Calculated properties

Within transition-state theory on HSE06-D3(BJ)//r2SCAN+rVV10, the reaction O-H* + HfCp(NMe2)3 → O-Hf(C5H5)(NMe2)2* + HNMe2 (HfCp(NMe2)3 = (cyclopentadienyl)tris(dimethylamido)hafnium) at a full inhibitor layer of pivalic acid (bound by tBuCOOH + OH* → C5H9O2* + H2O; 3.3 per nm²) on amorphous HfO2 with 6.7 OH per nm² (1.19 nm² cell, gas at 10 Pa) (remark: not checked against measurements; a surface atom is drawn up, over an unknown barrier; an unconfirmed saddle; one patch of a glass that a learned potential made; with estimated vibrations) is found to have a log10 of the net rate per site in s⁻¹ at 150 °C, for this reaction in the absence of competing ones of -31.7, a log10 of the net rate per site in s⁻¹ at 250 °C, for this reaction in the absence of competing ones of -27.0 and a log10 of the net rate per site in s⁻¹ at 350 °C, for this reaction in the absence of competing ones of -23.8. Within transition-state theory on rev-vdW-DF2//r2SCAN+rVV10, the reaction [C6H15O3Si]* + MoO2Cl2 → Cl* + [C6H15O3Si]MoO2Cl* at a full inhibitor layer of trimethoxy(propyl)silane (bound by Si(nPr)(OMe)3 → SiC6H15O3* + ½ H2; 1.8 per nm²) on clean platinum (111) surface (1.67 nm² cell, gas at 10 Pa) (remark: not checked against measurements; from a constrained structure, not a true saddle; the product can fall back, so it assumes a further step that takes 1 s; the top may be a constrained point on the way into the layer; with estimated vibrations) is found to have a log10 of the net rate per site in s⁻¹ at 250 °C, for this reaction in the absence of competing ones of -8.2, a log10 of the net rate per site in s⁻¹ at 400 °C, for this reaction in the absence of competing ones of -9.3 and a log10 of the net rate per site in s⁻¹ at 550 °C, for this reaction in the absence of competing ones of -9.9.